First-principles data

Crystal  Method  Remark  Result
an O vacancy in amorphous Ga-Sn-Zn oxide (Ga:Sn:Zn = 1:2:4)  DD-PBE0  a learned potential made the glass; not checked against measurements  standard deviation over sites of the lowest single-hop barrier (charge +2, the vacancy moves) 0.37 eV
interstitial fluorine in amorphous gallium zinc oxide (Ga:Zn = 1:2)  r²SCAN  a learned potential made the glass; not checked against measurements; a lower hop is often missed; one hop doesn't show how mobile it is  standard deviation over sites of the lowest single-hop barrier (charge -1, F moves to another place) 0.33 eV
interstitial H in amorphous Sn-Zn oxide (Sn:Zn = 2:1)  HSE  a learned potential made the glass; not checked against measurements; in r2SCAN it would probably ionise first at most sites; a larger cell would probably lower r2SCAN's barrier at some sites  standard deviation over sites of the lowest single-hop barrier (charge -1, H moves among the metals) 0.31 eV
an O vacancy holding one H in amorphous In-Hf oxide (In:Hf = 5:1)  HISS  a learned potential made the glass; not checked against measurements; in r2SCAN it would probably ionise first at some sites  standard deviation over sites of the lowest single-hop barrier (charge +1, from H on metal to a hydroxyl) 0.36 eV; standard deviation over sites of the lowest single-hop barrier (charge +1, H moves among the metals) 0.47 eV
interstitial oxygen in amorphous indium zinc oxide (In:Zn = 1:1)  HSE  a learned potential made the glass; not checked against measurements; it may sooner change its charge at most sites; a lower hop is often missed; the sites that gave a value needn't be typical  standard deviation over sites of the lowest single-hop barrier (charge -2, the spare oxide ion moves on) 0.25 eV
pair of hydrogen atoms in a single oxygen vacancy in a-InGaZnO4 at a low density of 4.75 g/cm³  HSE06 (relaxed in HSE06)  a learned potential made the glass; not checked against measurements; a larger cell would probably lower r2SCAN's barrier at some sites  standard deviation over sites of the lowest single-hop barrier (charge 0, from two H on metals to one H on metal and a hydroxyl) 0.39 eV
interstitial oxygen in amorphous indium gallium oxide (In:Ga = 1:5)  HISS  a learned potential made the glass; not checked against measurements; a lower hop is often missed  standard deviation over sites of the lowest single-hop barrier (charge -2, the spare oxide ion moves on) 0.40 eV
H interstitial in amorphous In-Ga-Mg-O (In:Ga:Mg = 1:1:1)  HSE06 (relaxed in HSE06)  a learned potential made the glass; not checked against measurements; in r2SCAN it would probably ionise first at some sites  standard deviation over sites of the lowest single-hop barrier (charge -1, H moves among the metals) 0.31 eV
interstitial hydrogen in amorphous indium tin oxide (In:Sn = 5:1)  HSE06 (relaxed in HSE06)  a learned potential made the glass; not checked against measurements  standard deviation over sites of the lowest single-hop barrier (charge +1, the proton moves to another O) 0.17 eV
H interstitial in amorphous In-Mg-Zn-O (In:Mg:Zn = 3:1:2)  HISS  a learned potential made the glass; not checked against measurements  standard deviation over sites of the lowest single-hop barrier (charge +1, the proton moves to another O) 0.22 eV
Cl dopant at the O site of amorphous Ga-Zn-O with cation ratio Ga:Zn = 2:1  HISS  a learned potential made the glass; not checked against measurements; a lower hop is often missed; one hop doesn't show how mobile it is  standard deviation over sites of the lowest single-hop barrier (charge +1, Cl moves to another place) 0.97 eV
Cl dopant at the O site of amorphous In-Ga-O with cation ratio In:Ga = 1:2  HSE06 (relaxed in HSE06)  a learned potential made the glass; not checked against measurements; a lower hop is often missed; one hop doesn't show how mobile it is  standard deviation over sites of the lowest single-hop barrier (charge +1, Cl moves to another place) 0.80 eV
a-InGaZnO (In:Ga:Zn = 5:1:3) with one O atom replaced by Cl  HSE  a learned potential made the glass; not checked against measurements; a lower hop is often missed; one hop doesn't show how mobile it is  standard deviation over sites of the lowest single-hop barrier (charge +1, Cl moves to another place) 0.71 eV
interstitial H in amorphous In2O3 (in cells of 150 atoms)  HISS  a learned potential made the glass; not checked against measurements; in r2SCAN it would probably ionise first at most sites; a larger cell would probably lower r2SCAN's barrier at most sites  standard deviation over sites of the lowest single-hop barrier (charge -1, H moves among the metals) 0.40 eV
oxygen vacancy in 3:1:2 amorphous In-Al-Zn oxide (In:Al:Zn cation ratio)  HSE  a learned potential made the glass; not checked against measurements  standard deviation over sites of the lowest single-hop barrier (charge +2, the vacancy moves) 0.22 eV
interstitial H in amorphous In-Ta oxide (In:Ta = 5:1)  HSE06 (relaxed in HSE06)  a learned potential made the glass; not checked against measurements; in r2SCAN it would probably ionise first at most sites  standard deviation over sites of the lowest single-hop barrier (charge -1, H moves among the metals) 0.28 eV
O interstitial in amorphous In-Ga-Zn-O (In:Ga:Zn = 2:1:3)  HSE  a learned potential made the glass; not checked against measurements; it may sooner change its charge at some sites; a lower hop is often missed; the sites that gave a value needn't be typical  standard deviation over sites of the lowest single-hop barrier (charge -2, the spare oxide ion moves on) 0.48 eV
oxygen vacancy in amorphous In–Ti–O (In:Ti = 5:1)  r²SCAN  a learned potential made the glass; not checked against measurements  standard deviation over sites of the lowest single-hop barrier (charge +2, the vacancy moves) 0.32 eV
interstitial O in amorphous Ga-Zn oxide (Ga:Zn = 1:5)  HISS  a learned potential made the glass; not checked against measurements; it may sooner change its charge at most sites; a lower hop is often missed  standard deviation over sites of the lowest single-hop barrier (charge 0, the O-O bond passes to another pair of O) 0.36 eV
doubly H-occupied O vacancy in amorphous indium gallium zinc oxide (In:Ga:Zn = 1:3:6)  DD-PBE0  a learned potential made the glass; not checked against measurements; a larger cell would probably lower r2SCAN's barrier at some sites  standard deviation over sites of the lowest single-hop barrier (charge 0, from two H on metals to H2) 0.37 eV
O interstitial in amorphous In-Ga-Zn-O (In:Ga:Zn = 5:1:6)  r²SCAN  a learned potential made the glass; not checked against measurements; it may sooner change its charge at most sites; a lower hop is often missed  standard deviation over sites of the lowest single-hop barrier (charge 0, the O-O bond passes to another pair of O) 0.31 eV
single H trapped at an O vacancy in amorphous In–Sn–O with an In:Sn cation ratio of 9:1  HSE  a learned potential made the glass; not checked against measurements; in r2SCAN it would probably ionise first at most sites  standard deviation over sites of the lowest single-hop barrier (charge +1, from H on metal to a hydroxyl) 0.24 eV; standard deviation over sites of the lowest single-hop barrier (charge +1, H moves among the metals) 0.69 eV